Computed values

formula & case & method & remark & net Si growth per cycle at 300 °C [atoms/nm²] & net Ti growth per cycle at 300 °C [atoms/nm²] \\
\hline
thermal ALD of TiSi$_2$ by sequential Ti(CH$_3$)Cl$_3$, then SiCl$_4$, then H$_2$ exposures on Si/Ti-terminated C54-type TiSi$_2$(131) (axes ordered a < b < c) & doses: 10 Pa for 2 s then 100 Pa for 10 s then 100 Pa for 10 s, with 5 s purges & a mean-field microkinetic model on optB88-vdW//rev-vdW-DF2 (worse than guessing on published processes) & this model missed its lab check; growth from the precursor alone may be false; the model has no sink for the precursor's carbon, so any that stays limits growth; saturation is unsure, as dense layers rebuild the surface; self-limited growth, off the film's composition & 0.68 & 0.67 \\